Simulation summary

Compound & System & Theory & Remark & gas permeation barrier, taken as the maximum insertion energy along the easiest path through the glass with respect to the free gas [eV] & Bottleneck energy of the easiest diffusion path through the glass, relative to the most stable site [eV] \\
\hline
methyl-terminated OSG (SiCOH) with Me/Si ≈ 0.67 (Si$_{27}$C$_{18}$O$_{45}$H$_{54}$ cell) & one triplet O2 molecule, at one supercell's bottleneck, with a closest O–H contact of 2.23 Å and its centre 1.84 Å from the nearest atom of the empty host & rev-vdW-DF2 on r2SCAN+rVV10 geometries & not checked against measurements; the glass is a bond-switching model; the search can miss sites where the gas takes an electron or reacts & 0.41 & 0.58 \\
low-density amorphous SiO$_2$ & one Cl2 molecule, bottleneck of one cell, ring = 8 Si + 8 O, d(bottleneck center–nearest atom) = 2.86 Å in the unperturbed host, guest–host d$_{min}$ = 2.93 Å for Cl···O & PBE0-D3(BJ) on r2SCAN+rVV10 geometries & not checked against measurements; the glass is a bond-switching model & -0.18 & 0.34 \\